First-principles data

Crystal  Symmetry  Functional  Density of states within about 0.2 eV of the Fermi energy [states/eV per atom]
Si2CGe  R3m, no. 160  hybrid DFT (HSE06)  0.116
Nb-W-Al compound Nb4W3Al  Pmmm, no. 47  DFT (r2SCAN)  0.510
Hg-Pt-Cu compound Hg2PtCu3  P-3m1, no. 164  DFT (LDA)  0.326
Pd-Ni-Sn compound PdNiSn  P4/nmm, no. 129  DFT (LDA)  0.267